Computed values

H_i defect in amorphous In-Si-Zn oxide, cation ratio In:Si:Zn = 3:1:2, charge -1, as a hydroxyl whose O is bonded to Zn at 2.05 Å, In at 2.10 Å, with the next O 1.85 Å from H by r2SCAN meta-GGA (remark: a learned potential made the glass; this method's wavenumbers just missed their lab check) → harmonic O–H stretch wavenumber 3441 cm^-1, O–H bond length 0.979 Å, H Bader charge 0.60 e
reaction Ru(hfac)2(CO)2* → Ru(hfac)2(CO)* + CO* on Ru(0001) precovered with 3.8 CO per nm², 1.59 nm² cell, hfac: hexafluoroacetylacetonate by harmonic transition-state theory on r²SCAN+rVV10//rev-vdW-DF2 (remark: the same calculation in rev-vdW-DF2 missed its lab check on clean surfaces' barriers; any barrier to entering the layer is left out; may be too fast, as any rise to the separated fragments isn't counted) → log10(sr) at 300 °C, with sr the reactive sticking coefficient without blocking by the layer 0.0
bare W(110) surface, C atom (in CO; bonded to O, and to W of the surface) of the adsorbed product of the step W(CO)5* → W(CO)4* + CO* (earlier: W(CO)6 dissociates at its bond to CO), coverage 0.88 per nm² by r²SCAN+rVV10 (remark: the product may have lower forms) → length of the C–O bond 1.15 Å, adsorbate–substrate bond distance d(C–W) 2.03 Å, vertical position with respect to the top non-H surface atom prior to adsorption 2.0 Å
one Mn adatom on unsupported graphene with one missing C atom, under 2% biaxial tension by r²SCAN+rVV10 (remark: this method missed its lab check) → energy relative to an adatom on the pristine sheet at its deepest site -5.80 eV, ΔETS for passing through the sheet (ref. adatom on pristine sheet) -3.68 eV
amorphous oxide with a metal composition of In:Ga:Zn = 4:1:1, O atom (bonded to 2 In and 1 Ga; 3.40 Å from the defect) at an O vacancy (charge +2; the missing O was bonded to 3 In; nearest metals In at 2.3 Å, In at 2.4 Å, In at 2.8 Å, In at 3.6 Å and In at 3.6 Å) by r2SCAN meta-GGA (remark: such values missed their lab check; a learned potential made the glass; includes a lasting rearrangement of the glass) → C_Q (e²qQ/h) of ¹⁷O 4.11 MHz, EFG tensor asymmetry 0.86
NiSi2, open step along [11-2] on the (111) surface, fluorite structure, unreconstructed, terrace ending in a whole Si-Ni-Si layer, one layer high, from the vicinal (375) surface with terraces 9.5 Å wide, lowest-energy edge termination in PBEsol at midway chemical potentials, whose least coordinated atom is Si with 5 neighbours, with 1 more Si atom per period than the crystal and its terraces would have by r²SCAN+rVV10 on rescaled PBEsol geometries (remark: this method missed its lab check) → ledge energy per edge period with μ at the mean of its pure-element bounds 1266 meV, step formation energy β per unit length (chemical potentials halfway between the elemental limits) 192.2 meV/Å, step energy per repeat unit under Ni-rich conditions (Δμ_Ni = 0 relative to elemental Ni) 1537 meV, step energy per repeat unit under Si-rich conditions (Δμ_Si = 0 relative to elemental Si) 994 meV
amorphous Ga-Zn-O with Ga:Zn = 2:1, Ga atom (with a share of the trapped electrons; neighbours O at 1.88 and 1.90 Å; H at 1.79 Å; nearest metal Zn at 2.32 Å; 1.4 Å from the defect) at an O vacancy holding one H (charge -1; as H on metal; the missing O was bonded to 2 Ga and 1 Zn; nearest metals Ga at 1.4 Å, Zn at 1.8 Å, Ga at 2.2 Å, Ga at 3.1 Å and Ga at 3.2 Å) by r²SCAN ΔSCF (remark: not checked against measurements; a learned potential made the glass; metals trap two of the electrons; without the cell's charged background, about 0.2 eV higher per unit of positive charge) → ΔEB(Ga 2p) with respect to the pristine-film Ga average -0.20 eV
wurtzite AlN [P63mc], Ge on Al's site next to Ti on Al's site, charge +1, spin 1/2, about Cs symmetry, nucleus: Al with 4 N at 1.87 to 1.90 Å, 3.16 Å from the atom with the most spin, mean of 2 alike by HSE06 hybrid DFT (remark: the isotropic part lacks core polarization) → smallest-magnitude principal value of the ²⁷Al hyperfine tensor 9.18 MHz, principal ²⁷Al hyperfine coupling of second-largest magnitude 9.67 MHz, largest-magnitude principal component of A(²⁷Al) 12.3 MHz
amorphous oxide with a metal composition of In:Ga:Zn = 10:1:1, Zn atom (bonded to 5 O; to 4 O without the defect; 2.49 Å from the defect) at interstitial H (charge +1; as a hydroxyl; nearest metals Zn at 2.5 Å, In at 2.7 Å, In at 2.8 Å, In at 2.8 Å and In at 3.4 Å) by HSE06 on r²SCAN geometries (remark: such values missed their lab check; a learned potential made the glass) → ⁶⁷Zn quadrupole coupling constant (C_Q) -16.2 MHz
wurtzite ZnS doped with 25% Ca on the cation sites, stress-free, one quasi-random Zn36Ca12S48 cell, single domain by r2SCAN meta-GGA (remark: not checked against measurements) → piezoelectric stress constant e33 0.84 C m⁻², piezoelectric stress constant e31 -0.33 C m⁻², piezoelectric stress constant e15 -0.22 C m⁻², substrate-clamped piezoelectric coefficient (e31,f) -0.74 C m⁻²
CuAl2 intermetallic [I4/mcm, #140], random distribution of Cl on the Al sublattice, 11.9 per 100 lattice sites, or 18% of the Al sites by LDA on PBEsol geometries (remark: the lattice partly rebuilt itself on relaxing; a cell changed shape, which a film might not allow) → DOS at EF 0.29 states/(eV atom)
hydroxyl-terminated hexagonal La2O3(0001) with a surface OH density of 10.0 nm⁻², reacted B2H6 (rearranged), coverage 0.83 per nm² by r²SCAN on r²SCAN+rVV10 geometries (remark: one of several forms of this termination; the surface is metastable, as it has a lower form; other products may be lower) → adsorbate-induced vacuum level shift relative to the adsorbate-free surface 0.94 eV
O interstitial at the a-SiO2/a-InGaZnO4 interface, structural model 2, 1.1 Å into the amorphous SiO2 from interface 2, bonded to 1 In + 1 O at charge +1, bonded to 3 In at charge -2 by HSE06 hybrid DFT (remark: one site in one model; shallow levels aren't counted; includes a wider rearrangement of the stack; the defect moves or rebonds away from this site; its depth differs with its charge) → preferred charge state for a Fermi level at the valence band top of amorphous InGaZnO4 1 e, stable charge state at the CBM of amorphous InGaZnO4 -2 e
hydrolytic cleavage of the silicon–oxygen bond of the SiO2 model compound Si(OH)2F-OSi(OH)3 by H2O in an aqueous medium, 1 further explicit water, in pure water, associative path by ωB97M-V/C-PCM//B3LYP-D4 (remark: this method missed its lab check; the change with temperature is unreliable) → log10 of the Eyring rate constant per bond (s⁻¹) in pure water at 80 °C -0.5, log10 of the Eyring rate constant per bond (s⁻¹) in pure water at 160 °C 0.2
pristine Ir(111), band of the umbrella of CH3 bonded to Si (3 modes per cell) at the reacting site before the step SiMe3* → SiMe2* + Me* (earlier: SiMe3(NMe2) dissociates at its bond to NMe2), 1.0 nm² cell by r²SCAN+rVV10 (remark: such values missed their lab check in r2SCAN+rVV10) → lower end of the band's harmonic frequency range 1235 cm^-1, highest harmonic frequency in the band 1247 cm^-1
Li-Zr co-doped h-BN-like GaN (12.5% Li, 25% Zr of cation sites), constrained to be planar, stress-free, one quasi-random Ga30Zr12Li6N48 cell by DFT-LDA (remark: not checked against measurements) → energy relative to the wurtzite-type (B4) structure 131.6 meV per formula unit
reaction Al(CH3CH(CH2)CH3)(hfac)* → Al(hfac)* + CH3CH(CH2)CH3* on Al/Cu-terminated η2-CuAl(001) (axes b < c < a), hfac: hexafluoroacetylacetonate by optB88-vdW//rev-vdW-DF2 (remark: this method puts whole depositions too far uphill) → ΔE of reaction with adsorbates at infinite separation 0.63 eV
the reaction SiHCl3* → SiHCl2* + Cl* on Si-terminated TaSi2(10-12) precovered with 7.9 Cl per nm², 1.53 nm² cell by rev-vdW-DF2 (remark: the layer has a lower arrangement that the search missed; the surface itself rearranges; counts from the reactant's rearranged layer; the top may be too high, as its layer is in a higher form than the reactant's; may include a further rebuilding of the surface) → Si-Cl separation at the saddle point for the dissociating bond 2.25 Å, magnitude of the TS imaginary frequency with the slab atoms held fixed 157 cm^-1, net QTAIM charge on the adsorbate in the transition state -0.25 e, E_ZPE(TS) − E_ZPE(IS) -0.07 eV
polar o-HfO2 co-doped with cation-site Al (3.12%) and anion-site H (1.56%), stress-free, one quasi-random Hf31AlO63H cell, single domain, axis 1 the long one and 3 along the polarization as counted from fluorite by DFT (PBEsol) (remark: not checked against measurements) → piezoelectric coefficient d33 -2.4 pm/V, piezoelectric coefficient d31 -3.0 pm/V, piezoelectric coefficient d32 -1.9 pm/V, piezoelectric coefficient d15 -3.1 pm/V, piezoelectric coefficient d24 7.5 pm/V, d33,f piezo coefficient of a clamped thin film (c-axis direction) -3.91 pm/V
HCN* on Al/Ir-terminated IrAl(110) precovered with 15.6 Al*/nm², 1.02 nm² cell by r²SCAN+rVV10//rev-vdW-DF2 (remark: the same calculation in rev-vdW-DF2 missed its lab check on clean surfaces) → adsorption energy E_ads (negative = bound) -1.97 eV, weakening of adsorption relative to the clean surface (positive if weaker) -0.42 eV
(0001) surface of InN, hydrogen-terminated away from the reaction site, reaction CH3* + H* → CH2* + H2(g) (elimination from an adsorbed fragment; the group's H leaves with the other site's H) at two neighbouring top atoms (In-CH3 and In-H), H on three top atoms in four, 1.30 nm² cell by ωB97M-V//r²SCAN+rVV10 (remark: not checked against measurements) → ΔE to the non-interacting products (reaction energy) 1.76 eV, reaction energy to the separated products at the best site found 1.69 eV, reaction energy to the adsorbed products, before desorption 1.59 eV, desorption energy of the gaseous product 0.17 eV
low-cristobalite SiO2(101) carrying 4.9 single (Q³) SiOH groups per 100 Å², reaction O-Ge(OEt)3* + Se(SiMe3)2 → O-Ge(OEt)2(Se(SiMe3))* + SiMe3(OEt) (ligand swap with a co-reactant; following O-H* + Ge(OEt)4 → O-Ge(OEt)3* + EtOH; the grafted Ge is bonded to one O of the surface), 1.63 nm² cell by r²SCAN+rVV10 → vacuum-referenced highest occupied level of the unreacted slab -7.24 eV, slab ε_LUMO referenced to the vacuum level (before reaction) -1.27 eV, change in the slab's outward dipole per supercell on going from the initial surface to the saddle point 0.33 e Å
bare (100) facet of MgO, band of the umbrella of CH3 bonded to Si (2 modes per cell) at the reacting site after the step SiMe3(NMe2) → SiMe3* + NMe2*, 1.4 nm² cell by rev-vdW-DF2 (remark: not checked against measurements; the product may have lower forms) → IR band intensity per simulation cell (electric field along the surface normal) 12 km/mol
InF3(01-12) surface, ligand transfer F* + AlH(CH3)2 → H* + AlF(CH3)2, which hands H to a top In atom (originally bonded to 6 F), 1.17 nm² cell by HSE06-D3(BJ)//r²SCAN+rVV10 (remark: r2SCAN+rVV10 missed its lab check on barriers; no saddle was found; the barrier from the intact adsorbed state is unknown) → overall barrier including desorption (largest rise from any state to a later one) 1.82 eV